formula, space group, method, result
Nd4AsTe3, C2/m, r2SCAN+rVV10, density 7.02 g/cm³; energy above competing phases -4 meV/atom; states at Fermi level 0.50 per eV per atom
Al2Te2Se, Cc, r2SCAN+rVV10, density 4.31 g/cm³; energy above competing phases 19 meV/atom; cohesive energy 3.71 eV/atom
Zr10Al3Sb3, P-62m, DFT (r2SCAN), density 6.50 g/cm³; energy above competing phases 29 meV/atom; cohesive energy 5.36 eV/atom; states at Fermi level 0.46 per eV per atom
Tm2CdPb3, Cmmm, DFT (r2SCAN), density 11.29 g/cm³; energy above competing phases 5 meV/atom; states at Fermi level 0.45 per eV per atom
LaSnO, P4/nmm, DFT (r2SCAN), density 6.46 g/cm³; energy above competing phases -64 meV/atom; cohesive energy 5.70 eV/atom; states at Fermi level 0.21 per eV per atom
Sc3Co2In4, P-6, DFT-PBEsol, density 7.09 g/cm³; energy above competing phases -6 meV/atom; states at Fermi level 0.52 per eV per atom
Co5Ru2Si, Pbam, DFT (r2SCAN), density 9.24 g/cm³; energy above competing phases 170 meV/atom; cohesive energy 5.11 eV/atom; states at Fermi level 0.60 per eV per atom
Sc4AlN3, P63/mmc, DFT (r2SCAN), density 3.76 g/cm³; energy above competing phases 38 meV/atom; cohesive energy 5.99 eV/atom; states at Fermi level 0.25 per eV per atom
Fe6BC, Pmc2_1, DFT (r2SCAN), density 7.63 g/cm³; energy above competing phases 97 meV/atom; cohesive energy 5.22 eV/atom; states at Fermi level 0.54 per eV per atom
AgAlTe2, I-42d, DFT (r2SCAN), density 5.27 g/cm³; energy above competing phases -46 meV/atom; cohesive energy 3.19 eV/atom
K3In4Bi4, C2/m, r2SCAN+rVV10, density 6.17 g/cm³; energy above competing phases 31 meV/atom; cohesive energy 2.46 eV/atom; states at Fermi level 0.28 per eV per atom
Ni2CrO2(BO3), Pbam, r2SCAN+U, density 5.17 g/cm³; energy above competing phases -42 meV/atom